Simulation summary

Compound, Symmetry, Case, Method, Remark, Result
Co7Fe, Fm-3m, -2% biaxial strain in the (001) plane, MEAM (force field), -, strain energy 7.285 meV atom⁻¹; average in-plane stress (tensile positive) -5.330 GPa
WC-type NbN, -, +0.75% shear strain between [1-100] and [0001], CHGNet 0.3.0 (machine-learned potential), -, strain energy 0.132 meV atom⁻¹; shear stress component 0.466 GPa
Cu2ScLuO2Se2, P4mm, -3% uniaxial strain along [110], SevenNet-0+D3(BJ) (machine-learned potential), -, strain energy 5.825 meV atom⁻¹; axial stress under uniaxial loading (tensile positive) -4.277 GPa
TiSn2O4, P42/mbc, +3% biaxial strain in the (001) plane, PET-OMat-S (machine-learned potential), -, strain energy 7.073 meV atom⁻¹; average in-plane stress (tensile positive) 2.161 GPa
TeSe, P1, "+1% uniaxial strain along [100], other dimensions held", rev-vdW-DF2, doubtful: it relaxed to a cell whose proportions differ from the given one's by over 8%, strain energy 0.312 meV atom⁻¹; axial stress under uniaxial loading (tensile positive) 0.407 GPa
body-centered cubic Nb, -, -0.8% biaxial strain in the (110) plane, GFN1-xTB (tight binding), -, strain energy 0.676 meV atom⁻¹; average in-plane stress (tensile positive) -1.289 GPa
A15 AlMo3, Pm-3n, +1.5% biaxial strain in the (111) plane, DFT-r2SCAN, -, strain energy 8.144 meV atom⁻¹; average in-plane stress (tensile positive) 5.782 GPa
Ir8Fe3, C2/m, +3.38% shear strain between [001] and [010], DFT-r2SCAN, doubtful, strain energy 9.615 meV atom⁻¹; shear stress component 6.654 GPa
FePt2Ga, I4/mmm, -2% uniaxial strain along [001], PET-OMat-S (machine-learned potential), -, strain energy 2.918 meV atom⁻¹; axial stress under uniaxial loading (tensile positive) -2.675 GPa
Mo3S4Te2, P3m1, -1% biaxial strain in the (0001) plane, r2SCAN+D3(BJ), -, strain energy 3.360 meV atom⁻¹; average in-plane stress (tensile positive) -2.478 GPa
PtSrGe3, I4mm, "-4.5% biaxial strain in the (001) plane, other dimensions held", PET-OMat-S (machine-learned potential), -, strain energy 51.75 meV atom⁻¹; average in-plane stress (tensile positive) -9.641 GPa
Y6As2SbBi3, C2/m, -4.5% uniaxial strain along [100], PET-MAD-S 1.6 (machine-learned potential), -, strain energy 23.95 meV atom⁻¹; axial stress under uniaxial loading (tensile positive) -6.245 GPa